crystal, symmetry, case, functional, remark, result
PtCu6, R-3m, ε_biax = -1% in the (0001) plane, PET-OMat-S (machine-learned potential), -, elastic strain energy 2.271 meV atom⁻¹; average of the two in-plane principal stresses (tension taken as positive) -2.958 GPa
IrCoAl2, P4/mmm, +2.4% axial strain in the [001] direction, CHGNet 0.3.0 (machine-learned potential), -, elastic strain energy 1.139 meV atom⁻¹; uniaxial stress (tension positive) 1.540 GPa
CdZnPt2F12, P-1, -3% biaxial strain in the (001) plane, SevenNet-0+D3(BJ) (machine-learned potential), -, elastic strain energy 3.408 meV atom⁻¹; average of the two in-plane principal stresses (tension taken as positive) -1.346 GPa
HfNbO4, P-4m2, ε_biax = +1% in the (001) plane, PBE, -, elastic strain energy 3.671 meV atom⁻¹; average of the two in-plane principal stresses (tension taken as positive) 5.605 GPa
fluorite CaF2, -, "[001], [110] shear strain component = +6.75%", r2SCAN, -, elastic strain energy 6.748 meV atom⁻¹; τ 2.367 GPa
CrVO4, P-421m, "+2.4% biaxial strain in (100), no Poisson relaxation", PET-OMat-S (machine-learned potential), -, elastic strain energy 16.26 meV atom⁻¹; average of the two in-plane principal stresses (tension taken as positive) 10.05 GPa
B1 YSe, -, "+2.4% biaxial strain in (001), no Poisson relaxation", MACE-MPA-0 (machine-learned potential), -, elastic strain energy 16.27 meV atom⁻¹; average of the two in-plane principal stresses (tension taken as positive) 4.172 GPa
4H-SiC, P63mc, +1.6% uniaxial strain along [1-100], Vashishta (force field), -, elastic strain energy 2.676 meV atom⁻¹; uniaxial stress (tension positive) 5.125 GPa
Ga4PAsSb2, Pm, -2.4% uniaxial strain along [100], r2SCAN, -, elastic strain energy 3.468 meV atom⁻¹; uniaxial stress (tension positive) -1.754 GPa
Sr2RuSnO6, C2/m, -0.5% axial strain in the [100] direction, SevenNet-l3i5 (machine-learned potential), -, elastic strain energy 0.157 meV atom⁻¹; uniaxial stress (tension positive) -0.764 GPa
CaCu2O2, I41/amd, ε_biax = -2% in the (001) plane, PBE, -, elastic strain energy 4.342 meV atom⁻¹
rhombohedral Sb, R-3m, -1% axial strain in the [11-20] direction, PBE, -, elastic strain energy 0.519 meV atom⁻¹; uniaxial stress (tension positive) -0.563 GPa
Ag11CuSn4, Pmm2, "+2.4% biaxial strain in the (001) plane, other dimensions held", PET-MAD-S 1.6 (machine-learned potential), -, elastic strain energy 10.86 meV atom⁻¹; average of the two in-plane principal stresses (tension taken as positive) 3.676 GPa
defect chalcopyrite HgAl2Se4, -, ε_biax = -3% in the (110) plane, PBEsol, -, elastic strain energy 11.06 meV atom⁻¹; average of the two in-plane principal stresses (tension taken as positive) -2.343 GPa
2H β-GaSe, -, ε_biax = +2.4% in the (0001) plane, PET-MAD-S 1.6+D3(BJ) (machine-learned potential), -, elastic strain energy 9.950 meV atom⁻¹; average of the two in-plane principal stresses (tension taken as positive) 2.591 GPa
MgZnO2, R3m, ε_biax = +0.5% in the (0001) plane, WC, -, elastic strain energy 0.502 meV atom⁻¹; average of the two in-plane principal stresses (tension taken as positive) 1.296 GPa
WMoO6, Amm2, +3.38% shear strain between [010] and [001], PBE, -, elastic strain energy 1.852 meV atom⁻¹; τ 1.210 GPa
Ge3Si2C, Imm2, "uniaxial [001] strain of +3%, laterally clamped", LDA, doubtful, elastic strain energy 8.128 meV atom⁻¹
PbSi5C6, P3m1, "-3.6% biaxial strain in (0001), no Poisson relaxation", PBE, -, elastic strain energy 49.46 meV atom⁻¹; average of the two in-plane principal stresses (tension taken as positive) -20.36 GPa
rutile TiO2, P42/mnm, "+1.5% biaxial strain in (001), no Poisson relaxation", Buckingham (force field), -, elastic strain energy 7.453 meV atom⁻¹; average of the two in-plane principal stresses (tension taken as positive) 7.559 GPa
ScCdInO4, R3m, +2.4% biaxial strain in the (0001) plane, AM05, -, elastic strain energy 12.22 meV atom⁻¹; average of the two in-plane principal stresses (tension taken as positive) 5.533 GPa
NaLaZr2O6, Imm2, +2% axial strain in the [010] direction, PBEsol, -, elastic strain energy 3.597 meV atom⁻¹; uniaxial stress (tension positive) 4.477 GPa
In4P3N, P-43m, ε_biax = +0.8% in the (001) plane, PBE, -, elastic strain energy 0.794 meV atom⁻¹; average of the two in-plane principal stresses (tension taken as positive) 0.720 GPa
W3O8, Cmmm, "+1.5% biaxial strain in (001), no Poisson relaxation", PBE, -, elastic strain energy 10.47 meV atom⁻¹; average of the two in-plane principal stresses (tension taken as positive) 9.440 GPa
SiO2, Pna21, ε_biax = +1.5% in the (001) plane, PBE, -, elastic strain energy 1.008 meV atom⁻¹; average of the two in-plane principal stresses (tension taken as positive) 0.775 GPa
AlVSe4, I-4, ε_biax = +1.2% in the (001) plane, PET-OMAD-S+D3(BJ) (machine-learned potential), -, elastic strain energy 0.748 meV atom⁻¹; average of the two in-plane principal stresses (tension taken as positive) 0.413 GPa
SrPb, Cmcm, +2% axial strain in the [100] direction, MACE-MPA-0 (machine-learned potential), -, elastic strain energy 2.098 meV atom⁻¹; uniaxial stress (tension positive) 0.911 GPa
Sr2HfTiO6, P4/mmm, ε_biax = +4.5% in the (110) plane, PBEsol, doubtful, elastic strain energy 55.06 meV atom⁻¹
VTaO4, Cmmm, "+1% biaxial strain in (100), no Poisson relaxation", PET-OMat-S (machine-learned potential), -, elastic strain energy 3.686 meV atom⁻¹; average of the two in-plane principal stresses (tension taken as positive) 4.948 GPa
Sc2Ti2O7, C2/m, +0.75% axial strain in the [100] direction, MACE-MPA-0 (machine-learned potential), -, elastic strain energy 0.437 meV atom⁻¹; uniaxial stress (tension positive) 1.378 GPa
Zn7S4Se3, R3m, ε_biax = -0.75% in the (0001) plane, PBEsol, -, elastic strain energy 1.214 meV atom⁻¹; average of the two in-plane principal stresses (tension taken as positive) -1.106 GPa
ScNbO4, Pmn21, -2% axial strain in the [001] direction, PET-OMat-S (machine-learned potential), -, elastic strain energy 3.123 meV atom⁻¹; uniaxial stress (tension positive) -4.112 GPa